Calculated properties

formula, space group, system, method, remark, result
strontium platinum silicide Sr2Pt4Si3, "I-4m2, #119", "(100) slab, 8.3 Å thin film", HSEsol, -, density of electronic states g(E) within roughly 0.2 eV on either side of the Fermi level 0.438 states/eV per atom
Hf2NiGeSi (010) surface, "C2/m, #12", 3.9 Å thin film, r2SCAN+rVV10, -, density of electronic states g(E) within roughly 0.2 eV on either side of the Fermi level 0.627 states/eV per atom
Be2Ru intermetallic, "P6_3/mmc, #194", "(10-10) slab, 7.5 Å thin film", HSE03, -, density of electronic states g(E) within roughly 0.2 eV on either side of the Fermi level 0.484 states/eV per atom
CaCu2Al, -, "(11-20) film, about 10 Å thick, with Sn for the outermost Al", vdW-DF-cx, -, density of electronic states g(E) within roughly 0.2 eV on either side of the Fermi level 0.437 states/eV per atom
1T-cobalt diselenide, -, -, LDA, -, density of electronic states g(E) within roughly 0.2 eV on either side of the Fermi level 0.648 states/eV per atom; Fermi velocity averaged over the Fermi surface 4.363 10⁵ m/s
Zr5Cu2Al intermetallic, "I4/mmm, #139", "(100) slab, 8.6 Å thin film", HSE, -, density of electronic states g(E) within roughly 0.2 eV on either side of the Fermi level 0.800 states/eV per atom
Mg3Hf2 intermetallic, "R-3m, #166", "(11-20) slab, 7.9 Å thin film", r²SCAN, doubtful, density of electronic states g(E) within roughly 0.2 eV on either side of the Fermi level 0.839 states/eV per atom
Mg4In4Sn, I4/mmm, -, HSE, -, density of electronic states g(E) within roughly 0.2 eV on either side of the Fermi level 0.385 states/eV per atom
hafnium copper carbide Hf3CuC, "Cmcm, #63", -, HSE, -, density of electronic states g(E) within roughly 0.2 eV on either side of the Fermi level 0.306 states/eV per atom
Y2Sc4Sn3O2, I4/mmm, "(101) surface, 4.3 Å film", GGA-PBEsol, -, density of electronic states g(E) within roughly 0.2 eV on either side of the Fermi level 1.010 states/eV per atom
silver chromium oxide Ag2CrO2, "P-3m1, #164", "(10-10) slab, 7.6 Å thin film", r²SCAN, -, density of electronic states g(E) within roughly 0.2 eV on either side of the Fermi level 0.309 states/eV per atom; degree of spin polarisation around EF 69.51 %; largest local magnetic moment (spin contribution) 2.546 μ_B
HgSnBi2 intermetallic, -, "(11-20)-oriented film, ≈9-Å-thick layer, film plane {110} in the underlying cubic frame, outermost Hg exchanged for Cd", HISS, doubtful, density of electronic states g(E) within roughly 0.2 eV on either side of the Fermi level 0.475 states/eV per atom
Pt2NiAg, R-3m, "(11-20) surface, 8.2 Å film", r²SCAN, -, density of electronic states g(E) within roughly 0.2 eV on either side of the Fermi level 0.679 states/eV per atom; degree of spin polarisation around EF -53.73 %; largest local magnetic moment (spin contribution) 1.212 μ_B
IrCo2 intermetallic, "C2/m, #12", "(001) slab, 17.5 Å thin film", r²SCAN, -, density of electronic states g(E) within roughly 0.2 eV on either side of the Fermi level 0.849 states/eV per atom; degree of spin polarisation around EF -46.53 %; largest local magnetic moment (spin contribution) 2.008 μ_B
strontium magnesium gallium germanide SrMgGaGe2, "I-4m2, #119", "(100) slab, 6.5 Å thin film", rev-vdW-DF2, -, density of electronic states g(E) within roughly 0.2 eV on either side of the Fermi level 0.424 states/eV per atom
RhAu3Cu4, C2/m, "(100) surface, 8.0 Å film", GGA-PBEsol, doubtful, density of electronic states g(E) within roughly 0.2 eV on either side of the Fermi level 0.486 states/eV per atom
Ca4AuZn intermetallic, "P4/mmm, #123", "(110) slab, 10.3 Å thin film", mTASK, doubtful, density of electronic states g(E) within roughly 0.2 eV on either side of the Fermi level 0.673 states/eV per atom
chromium manganese ruthenium arsenide CrMnRuAs, "F-43m, #216", -, r²SCAN, -, density of electronic states g(E) within roughly 0.2 eV on either side of the Fermi level 0.446 states/eV per atom; Fermi velocity averaged over the Fermi surface 3.010 10⁵ m/s; degree of spin polarisation around EF 75.79 %; largest local magnetic moment (spin contribution) 3.885 μ_B
niobium germanide NbGe, "P2_13, #198", "(001) slab, 7.6 Å thin film", LDA, -, density of electronic states g(E) within roughly 0.2 eV on either side of the Fermi level 0.629 states/eV per atom
tungsten ruthenium cobalt silicide WRu3CoSi5, "P4mm, #99", "(110) slab, 4.1 Å thin film", r²SCAN, -, density of electronic states g(E) within roughly 0.2 eV on either side of the Fermi level 0.605 states/eV per atom
LaIrIn2 intermetallic, "Cmcm, #63", "(001) slab, 16.3 Å thin film", HSE, -, density of electronic states g(E) within roughly 0.2 eV on either side of the Fermi level 0.465 states/eV per atom
Ca2MgRh2, P4/mbm, "(100) surface, 10.4 Å film", GGA-PBEsol, -, density of electronic states g(E) within roughly 0.2 eV on either side of the Fermi level 0.515 states/eV per atom
Ge2C, I41/amd, -, GGA-PBEsol, -, density of electronic states g(E) within roughly 0.2 eV on either side of the Fermi level 0.188 states/eV per atom
HfZr3Sb2P2, "P3m1, #156", -, r²SCAN, -, density of electronic states g(E) within roughly 0.2 eV on either side of the Fermi level 0.242 states/eV per atom; arithmetic mean of the Voigt and Reuss shear moduli 72.83 GPa; Hill Young's modulus EH 182.3 GPa; c11 185.9 GPa; c12 77.05 GPa; c13 92.18 GPa
TaPd3 intermetallic, "Pmmn, #59", "(001) slab, 14.5 Å thin film", r2SCAN+SOC, -, density of electronic states g(E) within roughly 0.2 eV on either side of the Fermi level 0.499 states/eV per atom
Ta4Nb4Mo intermetallic, "I4/mmm, #139", -, rev-vdW-DF2, -, density of electronic states g(E) within roughly 0.2 eV on either side of the Fermi level 1.243 states/eV per atom
SrPd5Bi2 intermetallic, "Immm, #71", "(001) slab, 17.2 Å thin film", GGA-PBEsol, -, density of electronic states g(E) within roughly 0.2 eV on either side of the Fermi level 0.658 states/eV per atom
Pt7Ag5 intermetallic, "C2/m, #12", "(001) slab, 20.6 Å thin film", v2-sregTM, -, density of electronic states g(E) within roughly 0.2 eV on either side of the Fermi level 0.634 states/eV per atom
lutetium lanthanum oxide LuLaO2, "R-3m, #166", "(11-20) slab, 5.1 Å thin film", r²SCAN, -, density of electronic states g(E) within roughly 0.2 eV on either side of the Fermi level 0.493 states/eV per atom
MgYPt4Al2 intermetallic, "R-3m, #166", "(11-20) slab, 4.3 Å thin film", GGA-PBEsol, doubtful, density of electronic states g(E) within roughly 0.2 eV on either side of the Fermi level 0.406 states/eV per atom
CaPdCd, Pnma, "(010) surface, 8.6 Å film", GGA-PBEsol, doubtful, density of electronic states g(E) within roughly 0.2 eV on either side of the Fermi level 0.459 states/eV per atom
Ir3Cu4Al3, P2/m, "(100) surface, 5.6 Å film", r2SCAN+SOC, -, density of electronic states g(E) within roughly 0.2 eV on either side of the Fermi level 0.488 states/eV per atom